Computed values

| Compound | Space group | Case | Method | Result |
|---|---|---|---|---|
| Sr2Au4Zn3Ga | P-4m2 | neutral Zn-on-Au antisite (site 1 of 3), 30-atom cell | GGA-PBEsol | electronic density of states near the Fermi level (within about 0.4 eV) 0.438 states/eV per atom |
| AgCo2Ni | P4/mmm, no. 123 | zinc dopant on a nickel site (Zn_Ni), 1 out of 8 | GGA-PBEsol | electronic density of states near the Fermi level (within about 0.4 eV) 1.295 states/eV per atom; spin polarization near the Fermi level -74.94 %; largest local magnetic moment (spin contribution) 1.755 μ_B |
| Al2Cu4HfSr | P-6m2, no. 187 | neutral strontium self-interstitial (Sr_i), 32 atoms per supercell | HSE | electronic density of states near the Fermi level (within about 0.4 eV) 0.321 states/eV per atom |
| Ti3Ru2Au | P4/mmm | neutral Ti-on-Au antisite, 24-atom cell | LDA | electronic density of states near the Fermi level (within about 0.4 eV) 0.809 states/eV per atom |
| Ge2NiSr | P2/m, no. 10 | - | GGA-PBEsol | electronic density of states near the Fermi level (within about 0.4 eV) 0.501 states/eV per atom |
| Co2Ge | P4/nmm, no. 129 | indium dopant on a germanium site (In_Ge), 1 out of 8 | HLE17 | electronic density of states near the Fermi level (within about 0.4 eV) 0.785 states/eV per atom; spin polarization near the Fermi level -53.73 %; total spin moment m_s of the cell 18.43 μ_B; largest local magnetic moment (spin contribution) 1.380 μ_B |
| C5Hf4Nb | C2/m, no. 12 | - | GGA-PBEsol | electronic density of states near the Fermi level (within about 0.4 eV) 0.216 states/eV per atom |
| MoNTa | P4/nmm, no. 129 | platinum dopant on a molybdenum site (Pt_Mo), 1 out of 8 | TASK | electronic density of states near the Fermi level (within about 0.4 eV) 0.329 states/eV per atom |
| Co2HfSi2 | I4/mmm, no. 139 | indium dopant on a hafnium site (In_Hf), In doping level: 11.1% | r²SCAN | electronic density of states near the Fermi level (within about 0.4 eV) 0.495 states/eV per atom |
| Hf2PtAl2 | P4/mbm | Ga substituting for Al, 1 in 16 | OFR2 | electronic density of states near the Fermi level (within about 0.4 eV) 0.399 states/eV per atom |
| WNbPt2 | C2/m | - | v2-sregTM | electronic density of states near the Fermi level (within about 0.4 eV) 0.676 states/eV per atom |
| In4N2AsSb | Pmm2 | - | LDA | electronic density of states near the Fermi level (within about 0.4 eV) 0.261 states/eV per atom |